DFT results

Crystal; Case; Method; Remark; Xe kinetic energy after reflection [eV]; Final-to-initial energy ratio of scattered Xe [%]; θ_out of reflected Xe w.r.t. the surface normal [°]; θ_scat of reflected Xe (measured from the incident direction) [°]
bare Pt(111); one impact of a neutral 14.3 eV Xe atom, incident at 45° from the normal, on a line that passes 1.08 Å from Pt at the top and 1.87 Å from Pt at the top, slab at 0 K; r2SCAN molecular dynamics; "not checked against measurements; one trajectory, not a mean"; 7.26; 50.7; 55; 82